DFT results

Crystal & Symmetry & Functional & Result \\
\hline
low-temperature V3O5 & - & r2SCAN+U & average phonon frequency of the V atoms 299 cm^-1; average phonon frequency of the O atoms 445 cm^-1 \\
magnesium nickel fluoride MgNiF4 & No. 109 & r2SCAN+U & average phonon frequency of the Mg atoms 346 cm^-1; average phonon frequency of the Ni atoms 239 cm^-1; average phonon frequency of the F atoms 316 cm^-1 \\
Ag3O & P-31m & r²SCAN & average phonon wavenumber 158 cm^-1; Debye characteristic temperature from the first moment of the phonon spectrum 303 K; width of the widest forbidden frequency range between phonon bands 45 cm^-1; E_ZPE 29.3 meV per atom; specific heat c_v at 298 K 0.276 J g⁻¹ K⁻¹ \\
Ba2CaSeO6 & No. 225 & r²SCAN & average phonon frequency of the Ba atoms 109 cm^-1; average phonon frequency of the Ca atoms 251 cm^-1; average phonon frequency of the Se atoms 321 cm^-1; average phonon frequency of the O atoms 413 cm^-1 \\
Ag(NO3)2 & P21/c & r2SCAN+rVV10 & average phonon frequency of the Ag atoms 127 cm^-1; average phonon frequency of the N atoms 913 cm^-1; average phonon frequency of the O atoms 484 cm^-1 \\
WMo3 intermetallic & No. 166 & r²SCAN & average phonon frequency of the W atoms 150 cm^-1; average phonon frequency of the Mo atoms 200 cm^-1 \\
apatite-type Ba10(PO4)6S & - & r²SCAN & average phonon frequency of the Ba atoms 100 cm^-1; average phonon frequency of the P atoms 629 cm^-1; average phonon frequency of the O atoms 463 cm^-1; average phonon frequency of the S atoms 193 cm^-1 \\
ZnInAsTe & No. 160 & r2SCAN+rVV10 & average phonon frequency of the Zn atoms 140 cm^-1; average phonon frequency of the In atoms 120 cm^-1; average phonon frequency of the As atoms 175 cm^-1; average phonon frequency of the Te atoms 114 cm^-1 \\
bismuth cobalt tin oxide Bi2CoSnO6 & No. 14 & r2SCAN+U & average phonon frequency of the Bi atoms 97 cm^-1; average phonon frequency of the Co atoms 190 cm^-1; average phonon frequency of the Sn atoms 208 cm^-1; average phonon frequency of the O atoms 367 cm^-1 \\
barium yttrium silver sulfide BaYAgS3 & No. 63 & r²SCAN & average phonon frequency of the Ag atoms 93 cm^-1; average phonon frequency of the Ba atoms 78 cm^-1; average phonon frequency of the Y atoms 137 cm^-1; average phonon frequency of the S atoms 218 cm^-1 \\
silver indium selenide AgInSe2 & No. 166 & r²SCAN & average phonon frequency of the Ag atoms 65 cm^-1; average phonon frequency of the In atoms 105 cm^-1; average phonon frequency of the Se atoms 117 cm^-1 \\
MnOF2 & No. 14 & r2SCAN+U & average phonon frequency of the Mn atoms 213 cm^-1; average phonon frequency of the O atoms 392 cm^-1; average phonon frequency of the F atoms 257 cm^-1 \\
SrAu2S2 & I41/amd & r2SCAN+rVV10 & average phonon frequency of the Sr atoms 101 cm^-1; average phonon frequency of the Au atoms 71 cm^-1; average phonon frequency of the S atoms 261 cm^-1 \\
GeAsSe & No. 12 & r2SCAN+rVV10 & average phonon frequency of the Ge atoms 192 cm^-1; average phonon frequency of the As atoms 163 cm^-1; average phonon frequency of the Se atoms 139 cm^-1 \\
CoF2 & Fm-3m & r2SCAN+U & average phonon frequency of the Co atoms 197 cm^-1; average phonon frequency of the F atoms 309 cm^-1 \\
CaHf(SO4)3 & R3c & r²SCAN & average phonon frequency of the Ca atoms 234 cm^-1; average phonon frequency of the Hf atoms 161 cm^-1; average phonon frequency of the S atoms 699 cm^-1; average phonon frequency of the O atoms 504 cm^-1 \\
TaFeGe & Pnma & r²SCAN & average phonon frequency of the Ta atoms 124 cm^-1; average phonon frequency of the Fe atoms 208 cm^-1; average phonon frequency of the Ge atoms 224 cm^-1 \\
potassium barium chromium oxide K2BaCr2O8 & No. 166 & r²SCAN & average phonon frequency of the K atoms 125 cm^-1; average phonon frequency of the Ba atoms 81 cm^-1; average phonon frequency of the Cr atoms 449 cm^-1; average phonon frequency of the O atoms 423 cm^-1 \\
indium aluminum antimonide In3AlSb4 & No. 215 & r2SCAN+rVV10 & average phonon frequency of the In atoms 116 cm^-1; average phonon frequency of the Al atoms 264 cm^-1; average phonon frequency of the Sb atoms 122 cm^-1 \\
AgScP2O7 & No. 5 & r²SCAN & average phonon frequency of the Ag atoms 85 cm^-1; average phonon frequency of the Sc atoms 276 cm^-1; average phonon frequency of the P atoms 637 cm^-1; average phonon frequency of the O atoms 511 cm^-1 \\
cadmium scandium sulfide CdSc2S4 & No. 227 & r²SCAN & average phonon frequency of the Cd atoms 102 cm^-1; average phonon frequency of the Sc atoms 206 cm^-1; average phonon frequency of the S atoms 241 cm^-1 \\
CoNi7 intermetallic & No. 187 & r²SCAN & average phonon frequency of the Co atoms 201 cm^-1; average phonon frequency of the Ni atoms 196 cm^-1 \\
barium titanium sulfide Ba2TiS4 & No. 62 & r2SCAN+rVV10 & average phonon frequency of the Ba atoms 77 cm^-1; average phonon frequency of the Ti atoms 305 cm^-1; average phonon frequency of the S atoms 205 cm^-1 \\
SrHPO3·H2O & P21/c & r2SCAN+rVV10 & average phonon frequency of the Sr atoms 133 cm^-1; average phonon frequency of the H atoms 1607 cm^-1; average phonon frequency of the P atoms 586 cm^-1; average phonon frequency of the O atoms 447 cm^-1 \\
Ti6Si2B & No. 189 & r²SCAN & average phonon frequency of the Ti atoms 246 cm^-1; average phonon frequency of the Si atoms 311 cm^-1; average phonon frequency of the B atoms 484 cm^-1 \\
lithium chromium chloride Li2CrCl4 & No. 12 & r2SCAN+U & average phonon frequency of the Li atoms 217 cm^-1; average phonon frequency of the Cr atoms 182 cm^-1; average phonon frequency of the Cl atoms 162 cm^-1 \\
potassium praseodymium palladium oxide KPrPdO3 & No. 12 & r²SCAN & average phonon frequency of the K atoms 136 cm^-1; average phonon frequency of the Pr atoms 138 cm^-1; average phonon frequency of the Pd atoms 192 cm^-1; average phonon frequency of the O atoms 376 cm^-1 \\
Ruddlesden-Popper Sr3Fe2O7 & - & r2SCAN+U & average phonon wavenumber 284 cm^-1; Debye characteristic temperature from the first moment of the phonon spectrum 544 K; width of the widest forbidden frequency range between phonon bands 0 cm^-1; E_ZPE 52.7 meV per atom; specific heat c_v at 298 K 0.518 J g⁻¹ K⁻¹ \\
BaNd2ZnS5 & I4/mcm & r²SCAN & average phonon frequency of the Ba atoms 74 cm^-1; average phonon frequency of the Nd atoms 108 cm^-1; average phonon frequency of the Zn atoms 159 cm^-1; average phonon frequency of the S atoms 213 cm^-1 \\
LaSeF & No. 194 & r²SCAN & average phonon frequency of the La atoms 117 cm^-1; average phonon frequency of the Se atoms 126 cm^-1; average phonon frequency of the F atoms 265 cm^-1 \\
CaZr2TeO8 & No. 65 & r²SCAN & average phonon frequency of the Ca atoms 252 cm^-1; average phonon frequency of the Zr atoms 217 cm^-1; average phonon frequency of the Te atoms 260 cm^-1; average phonon frequency of the O atoms 440 cm^-1 \\
LaBiS3 & P21/m & r2SCAN+rVV10 & average phonon frequency of the La atoms 108 cm^-1; average phonon frequency of the Bi atoms 78 cm^-1; average phonon frequency of the S atoms 204 cm^-1 \\